Computed values

| Compound | System | Method | Remark | Initial-state Ga 1s core-level shift (CLS) from the mean Ga binding energy in the defect-free film [eV] | Initial-state gallium 1s core-electron binding energy minus that of the same atom without the defect [eV] |
|---|---|---|---|---|---|
| low-density a-InGaZnO$_4$ (ρ = 5.53 g/cm³) | Ga atom (bonded to 4 O; 3.05 Å from the defect) at an O vacancy holding one H (charge +1; as H on metal; the missing O was bonded to 1 Ga and 2 Zn; nearest metals Ga at 1.7 Å, Zn at 2.0 Å, Ga at 3.0 Å, Zn at 3.1 Å and Ga at 3.7 Å) | r2SCAN | not checked against measurements; a learned potential made the glass; without the cell's charged background, about 0.2 eV higher per unit of positive charge; with the core hole its sign may differ | -0.20 | -0.07 |